Q: What does r2SCAN+rVV10 with HSE06 band edges give for the zinc fluoride (100)/tungsten (110) interface (remark: the interface didn't stay intact)?
A: The Φ$_{Bn}$ is 1.50 eV.